Simulation summary

Crystal  Space group  Case  Method  D(E) averaged from about 0.4 eV below to about 0.4 eV above EF [states/eV per atom]
Sr2In3  C2/m, monoclinic  substitutional Cd on the In site (9-fold site), 1 in every 18 substituted  HSE06  0.601